Calculated properties

| Compound | Space group | System | Functional | Remark | Result |
|---|---|---|---|---|---|
| TaNbRu6 | P4/mmm | Pd substituting for Ru (next to 8 Ru and 4 Ta), 1 in 24 | PBEsol | - | DOS within ~0.4 eV of E$_F$ 1.065 states/eV per atom |
| W4Mo2Ir3Ag3 | Pm | neutral Ag-on-Ir antisite (next to 2 Ag, 2 Ir, 4 Mo and 4 W), 24-atom cell | r2SCAN | - | DOS within ~0.4 eV of E$_F$ 0.615 states/eV per atom |
| AlIn$_3$N$_2$As$_2$ | P3m1, no. 156 | - | LAK | - | DOS within ~0.4 eV of E$_F$ 0.169 states/eV per atom |
| Hf2S2SeTe | P3m1 | neutral Li interstitial, 24-atom cell | r2SCAN | - | DOS within ~0.4 eV of E$_F$ 0.276 states/eV per atom |
| Fe$_3$Sn | P6$_3$/mmc, no. 194 | neutral vacant iron site (VFe), 24-atom supercell | PBEsol | - | DOS within ~0.4 eV of E$_F$ 0.795 states/eV per atom; spin polarization near E$_F$ -26.67 %; net μ$_{spin}$ per cell 37.38 Bohr magnetons; largest single-site spin moment (m$_{max}$) 2.287 Bohr magnetons |
| TiTaN$_2$ | P-3m1, no. 164 | - | PBE | - | DOS within ~0.4 eV of E$_F$ 0.545 states/eV per atom |
| ordered Zr$_{0.25}$Ti$_{0.75}$Si$_2$ | Amm2, no. 38 | substitutional germanium impurity at the silicon site (GeSi) (next to 4 Si and 4 Ti), 1 out of 24 | PBEsol | - | DOS within ~0.4 eV of E$_F$ 0.291 states/eV per atom |
| Mg$_2$Ag | I4/mmm, no. 139 | - | PBEsol | doubtful | DOS within ~0.4 eV of E$_F$ 0.220 states/eV per atom |
| TiMo$_3$N$_4$ | P-6m2, no. 187 | neutral vacant titanium site (VTi), 32-atom supercell | PBEsol | - | DOS within ~0.4 eV of E$_F$ 0.412 states/eV per atom |
| SrTaNb2O6 | Amm2 | H substituting for O (next to 2 Nb), 1 in 18 | r²SCAN+SOC | doubtful: the average over energy may be far from the value at the Fermi level itself, and can even change the other way | DOS within ~0.4 eV of E$_F$ 0.332 states/eV per atom |
| WMoTe4 | Pmn21 | - | r²SCAN+D3(BJ)+SOC | - | DOS within ~0.4 eV of E$_F$ 0.284 states/eV per atom |
| FeCo5 | Cm | - | PBEsol | doubtful | DOS within ~0.4 eV of E$_F$ 1.119 states/eV per atom; spin polarization near E$_F$ -35.06 % |